trigonal Rb₃MgHg₂Cl₉ in P-3m1
functional: r2SCAN+rVV10
first-neighbor distance r(Mg–Cl): 2.48 Å
first-neighbor distance r(Hg–Cl): 2.62 Å
first-neighbor distance r(Rb–Cl): 3.64 Å